Simulation summary

* NpB6 (P4/mmm), neutral B vacancy (site 2 of 2), 28-atom cell: PBEsol mean outward shift of the defect site's first shell of neighbours -0.339 Å, largest shift of a host atom 0.775 Å